Simulation summary

Crystal  Symmetry  Case  Theory  Remark  Result
rhombohedral WIr3O8  R-3  -  r2SCAN  -  N(E) within ~0.4 eV of EF 0.284 states/eV per atom
WRu  Imma  -  PBEsol  -  N(E) within ~0.4 eV of EF 0.852 states/eV per atom; relative energy vs. R-3m ordering -50.99 meV atom⁻¹
hexagonal HfZrN2  P-6m2  ε_biax = +3% in the (0001) plane, all other strains zero  PBE  -  N(E) within ~0.4 eV of EF 0.254 states/eV per atom; E(ε) − E(0) 39.86 meV atom⁻¹; average in-plane stress (tensile positive) 16.92 GPa
trigonal Ti4S5Se3  P3m1  P3m1 site ordering, fraction of unlike pairs = 25%  LDA  -  N(E) within ~0.4 eV of EF 0.458 states/eV per atom
tetragonal TaBi2SbO10  P4mm  3 GPa  WC  -  N(E) within ~0.4 eV of EF 0.288 states/eV per atom
rhombohedral K3NaCrCl6  R-3m  -  PBEsol  -  N(E) within ~0.4 eV of EF 0.236 states/eV per atom; spin polarization around the Fermi energy 100 %; largest atomic spin magnetic moment 3.588 μB
tetragonal BaNi2PAs  P4mm  AFM, alternating (001) planes  TPSS  -  N(E) within ~0.4 eV of EF 0.595 states/eV per atom; largest atomic spin magnetic moment 0.354 μB
monoclinic CdCoSeTe  Cm  cell parameters taken from CdMnSeTe  PBEsol  -  N(E) within ~0.4 eV of EF 0.656 states/eV per atom; largest atomic spin magnetic moment 1.944 μB
orthorhombic Sb2S  Cmce  4 GPa  PBEsol  -  N(E) within ~0.4 eV of EF 0.459 states/eV per atom
LaTe2  Pa-3  -  PBE+D3(BJ)  doubtful  N(E) within ~0.4 eV of EF 0.855 states/eV per atom
tetragonal LiCuZr4Sb6  I-42m  -2% strain applied along the [110] axis  PBEsol  -  N(E) within ~0.4 eV of EF 0.560 states/eV per atom; σ_uniaxial (tensile > 0) -1.543 GPa
tetragonal CrN  I4/mmm  10 GPa  r2SCAN  doubtful  N(E) within ~0.4 eV of EF 0.152 states/eV per atom
monoclinic W3Mo2Si10  C2/m  -  revTPSS  -  N(E) within ~0.4 eV of EF 0.118 states/eV per atom
trigonal Ga3N2As  P3m1  cell parameters taken from Ga3N2P  PBEsol  -  N(E) within ~0.4 eV of EF 0.111 states/eV per atom
trigonal Nb3MoS7Se  P3m1  -  PBE+D3(BJ)  doubtful  N(E) within ~0.4 eV of EF 0.530 states/eV per atom
tetragonal BiInH6  I4/mmm  -  PBEsol  -  N(E) within ~0.4 eV of EF 0.109 states/eV per atom